Simulation summary

Compound & Symmetry & Case & Theory & Remark & Energy relative to the FM-initialized state [meV per Fe atom] \\
\hline
TiFeN & P4/nmm & ↑↓↑↓ spin order & DFT (r2SCAN) & doubtful & 646.4 \\